DFT results

According to DFT (r2SCAN), α-Ba$_2$ZrF$_8$ has a vibrational free energy at 50 K of 45 meV atom⁻¹, a vibrational free energy at 100 K of 42 meV atom⁻¹, a vibrational free energy at 200 K of 28 meV atom⁻¹, a vibrational free energy at 298 K of 4 meV atom⁻¹, a vibrational free energy at 600 K of -109 meV atom⁻¹ and a vibrational free energy at 1000 K of -318 meV atom⁻¹. According to r2SCAN+U, NiSeO$_4$ (Cmcm) has a vibrational free energy at 50 K of 75 meV atom⁻¹, a vibrational free energy at 100 K of 74 meV atom⁻¹, a vibrational free energy at 200 K of 66 meV atom⁻¹, a vibrational free energy at 298 K of 51 meV atom⁻¹, a vibrational free energy at 600 K of -30 meV atom⁻¹ and a vibrational free energy at 1000 K of -191 meV atom⁻¹. According to DFT (r2SCAN), BaPtV2O8 (P-3) has a vibrational free energy at 50 K of 73 meV atom⁻¹, a vibrational free energy at 100 K of 71 meV atom⁻¹, a vibrational free energy at 200 K of 60 meV atom⁻¹, a vibrational free energy at 298 K of 42 meV atom⁻¹, a vibrational free energy at 600 K of -48 meV atom⁻¹ and a vibrational free energy at 1000 K of -221 meV atom⁻¹. According to r2SCAN+U, ZnMn2GeO6 (R3) has a vibrational free energy at 50 K of 70 meV atom⁻¹, a vibrational free energy at 100 K of 69 meV atom⁻¹, a vibrational free energy at 200 K of 61 meV atom⁻¹, a vibrational free energy at 298 K of 47 meV atom⁻¹, a vibrational free energy at 600 K of -33 meV atom⁻¹ and a vibrational free energy at 1000 K of -193 meV atom⁻¹. At the r2SCAN+rVV10 level, Sr$_5$Br$_8$Cl$_2$ (P4/n) shows a vibrational free energy at 50 K of 19 meV atom⁻¹, a vibrational free energy at 100 K of 12 meV atom⁻¹, a vibrational free energy at 200 K of -16 meV atom⁻¹, a vibrational free energy at 298 K of -56 meV atom⁻¹, a vibrational free energy at 600 K of -223 meV atom⁻¹ and a vibrational free energy at 1000 K of -504 meV atom⁻¹. According to r2SCAN+rVV10, Ba$_3$VS$_5$ (Pnma) has a vibrational free energy at 50 K of 31 meV atom⁻¹, a vibrational free energy at 100 K of 26 meV atom⁻¹, a vibrational free energy at 200 K of 5 meV atom⁻¹, a vibrational free energy at 298 K of -28 meV atom⁻¹, a vibrational free energy at 600 K of -169 meV atom⁻¹ and a vibrational free energy at 1000 K of -416 meV atom⁻¹. At the r2SCAN+rVV10 level, Cu$_2$CrS$_4$ (P$\bar{4}$2m) shows a vibrational free energy at 50 K of 46 meV atom⁻¹, a vibrational free energy at 100 K of 43 meV atom⁻¹, a vibrational free energy at 200 K of 28 meV atom⁻¹, a vibrational free energy at 298 K of 5 meV atom⁻¹, a vibrational free energy at 600 K of -108 meV atom⁻¹ and a vibrational free energy at 1000 K of -315 meV atom⁻¹. At the DFT (r2SCAN) level, AgAlCr$_4$S$_8$ (F$\bar{4}$3m) shows a vibrational free energy at 50 K of 47 meV atom⁻¹, a vibrational free energy at 100 K of 45 meV atom⁻¹, a vibrational free energy at 200 K of 33 meV atom⁻¹, a vibrational free energy at 298 K of 12 meV atom⁻¹, a vibrational free energy at 600 K of -92 meV atom⁻¹ and a vibrational free energy at 1000 K of -288 meV atom⁻¹. At the r2SCAN+rVV10 level, KTlO (C2/m) shows a vibrational free energy at 50 K of 30 meV atom⁻¹, a vibrational free energy at 100 K of 25 meV atom⁻¹, a vibrational free energy at 200 K of 2 meV atom⁻¹, a vibrational free energy at 298 K of -31 meV atom⁻¹, a vibrational free energy at 600 K of -176 meV atom⁻¹ and a vibrational free energy at 1000 K of -427 meV atom⁻¹. At the r2SCAN+rVV10 level, C$_5$H$_6$LiN$_3$O$_3$ (P2$_1$/c) shows a vibrational free energy at 50 K of 191 meV atom⁻¹, a vibrational free energy at 100 K of 190 meV atom⁻¹, a vibrational free energy at 200 K of 185 meV atom⁻¹, a vibrational free energy at 298 K of 176 meV atom⁻¹, a vibrational free energy at 600 K of 127 meV atom⁻¹ and a vibrational free energy at 1000 K of 22 meV atom⁻¹. At the DFT (r2SCAN) level, L21 Ni$_2$MnIn shows a vibrational free energy at 50 K of 30 meV atom⁻¹, a vibrational free energy at 100 K of 27 meV atom⁻¹, a vibrational free energy at 200 K of 9 meV atom⁻¹, a vibrational free energy at 298 K of -21 meV atom⁻¹, a vibrational free energy at 600 K of -153 meV atom⁻¹ and a vibrational free energy at 1000 K of -389 meV atom⁻¹. At the r2SCAN+rVV10 level, luzonite-type In$_3$GaAs$_4$ (P$\bar{4}$3m) shows a vibrational free energy at 50 K of 28 meV atom⁻¹, a vibrational free energy at 100 K of 23 meV atom⁻¹, a vibrational free energy at 200 K of 1 meV atom⁻¹, a vibrational free energy at 298 K of -33 meV atom⁻¹, a vibrational free energy at 600 K of -177 meV atom⁻¹ and a vibrational free energy at 1000 K of -429 meV atom⁻¹.